First-principles data

Within MACE-MPA-0 (machine-learned potential), Y₂AsO₂ in I4/mmm (remark: without LO-TO splitting) is found to have a top optical phonon of 523 cm-1.
La₂AsS in P4/mmm was studied in DFT-LDA (remark: without LO-TO splitting), where its top optical phonon equals 232 cm-1.
Within DFT (PBEsol), TaVSn in Imma (remark: without LO-TO splitting) is found to have a top optical phonon of 390 cm-1.
beta-MoB (+0.8% biaxial strain in the (001) plane) was studied in hybrid DFT (HSE06) (remark: without LO-TO splitting), where its top optical phonon equals 704 cm-1.
MgCdSeS in P1 was studied in PET-MAD-S 1.6 (machine-learned potential) (remark: without LO-TO splitting), where its top optical phonon equals 353 cm-1.
Al₅As₃Sb₂ in R3m was studied in DFT (r2SCAN) (remark: without LO-TO splitting), where its top optical phonon equals 379 cm-1.
CrPt in P4/mmm was studied in DFT-LDA (remark: not the ground state; doubtful; without LO-TO splitting), where its top optical phonon equals 220 cm-1.
GaAlPSb in I2₁2₁2₁ was studied in MACE-MPA-0 (machine-learned potential) (remark: without LO-TO splitting), where its top optical phonon equals 371 cm-1.
AgCuZnSnTe₄ in I-4 was studied in DFT (PBEsol) (remark: without LO-TO splitting), where its top optical phonon equals 188 cm-1.
Within DFT (PBEsol), Cs₂CaH₄ in I4/mmm (remark: without LO-TO splitting) is found to have a top optical phonon of 1067 cm-1.
LaLu₃N₂Se₂F₂ in Cm (-0.5% biaxial strain in the (010) plane) was studied in DFT (PBEsol) (remark: without LO-TO splitting), where its top optical phonon equals 591 cm-1.
Within PET-OMat-S (machine-learned potential), Cd₄SSe₃ in Pm (+0.8% biaxial strain in the (001) plane) (remark: without LO-TO splitting) is found to have a top optical phonon of 242 cm-1.